Simulation summary

r2SCAN+rVV10 run on clean c-TaN(100), distorted, reaction Mo(C6H6)2 → C12H11Mo* + H* (by C-H scission, on the surface's metal atoms), 1.54 nm² of surface per supercell (remark: not checked against measurements; a structure isn't fully relaxed; the ideal slab's distortion is peculiar to this cell) finished: ΔEr for forming the adsorbed products from the non-interacting reactants, with the surface annealed = -2.92 eV
optB88-vdW//r2SCAN+rVV10 run on bare (111) face of copper, reaction C4H3S* + H2O → thiophene + OH* at a full inhibitor layer of thiophene (bound by thiophene → C4H3S* + ½ H2; 4.7 per nm²), 1.48 nm² of surface per supercell (remark: r2SCAN+rVV10 missed its lab check on layers' densities and losses; the reference surface relaxed to a lower form; the surface rearranged as it relaxed) finished: ΔE_rxn (separated reactants → adsorbed products) = -0.79 eV, ΔE, separated reactants → separated products = -0.09 eV, ΔE_des (gaseous product) = 0.70 eV
r2SCAN+rVV10 run on amorphous HfO2 surface bearing 6.7 OH groups per nm², reaction O-H* + HfCp(OMe)3 → O-Hf(C5H5)(OMe)2* + MeOH (HfCp(OMe)3 = (cyclopentadienyl)trimethoxohafnium) at a full inhibitor layer of aniline (bound by aniline + OH* → C6H6N* + H2O; 4.2 per nm²), 1.19 nm² of surface per supercell (remark: not checked against measurements; a surface atom is drawn up, over an unknown barrier; one patch of a glass that a learned potential made) finished: ΔE_rxn (separated reactants → adsorbed products) = 0.76 eV, ΔE, separated reactants → separated products = 1.40 eV
rev-vdW-DF2//r2SCAN+rVV10 run on 1 ML H(fcc)/Ru(0001), reaction Hf(MeCp)2Me(OMe) → Hf(MeCp)2(OMe)* + Me* (Hf(MeCp)2Me(OMe) = methoxo(methyl)bis(methylcyclopentadienyl)hafnium), 1.01 nm² of surface per supercell (remark: not checked against measurements) finished: ΔE_rxn (separated reactants → adsorbed products) = -0.14 eV
r2SCAN+rVV10 run on TiN (100), bare, reaction Y(MeCp)3 → C18H20Y* + H* (by C-H scission, with the H going to the surface's N; Y(MeCp)3 = tris(methylcyclopentadienyl)yttrium), 1.16 nm² of surface per supercell (remark: not checked against measurements) finished: ΔE_rxn (separated reactants → adsorbed products) = -0.34 eV
HSE06-D3(BJ)//r2SCAN+rVV10 run on amorphous Al2O3 surface bearing 7.2 OH groups per nm², reaction MoCl5 → MoCl4* + Cl* at a full inhibitor layer of (dimethylamino)dimethyl(3,3,3-trifluoropropyl)silane (bound by SiMe2(C2H4CF3)(NMe2) + H* → SiC5H10F3* + C2H7N; 1.8 per nm²), 1.11 nm² of surface per supercell (remark: not checked against measurements; a product has no bond to the surface, and might desorb; a surface atom is drawn up, over an unknown barrier; one patch of a glass that a learned potential made; other bonds change too; the slab has a lower form) finished: ΔE_rxn (separated reactants → adsorbed products) = -1.76 eV
r2SCAN+rVV10 run on amorphous SiO2 surface bearing 4.1 OH groups per nm², reaction O-[C3H9Si]* + LaCp3 → O-La(C5H5)2* + [C3H9Si]C5H5 (LaCp3 = tris(cyclopentadienyl)lanthanum) at a full inhibitor layer of (dimethylamino)trimethylsilane (bound by SiMe3(NMe2) + H* → SiC3H9* + C2H7N; 2.8 per nm²), 1.45 nm² of surface per supercell (remark: not checked against measurements; one patch of a glass that a learned potential made; the slab has a lower form) finished: ΔE_rxn (separated reactants → adsorbed products) = 0.75 eV, ΔE, separated reactants → separated products = 0.68 eV
optB88-vdW//r2SCAN+rVV10 run on bare (110) face of tungsten, reaction AlMe3 → AlMe2* + Me* (AlMe3 = trimethylaluminium) at a full inhibitor layer of butanethiol (bound by BuSH → C4H9S* + ½ H2; 6.1 per nm²), 1.48 nm² of surface per supercell (remark: not checked against measurements; the inhibitors move aside, over an unknown barrier) finished: ΔE_rxn (separated reactants → adsorbed products) = 2.21 eV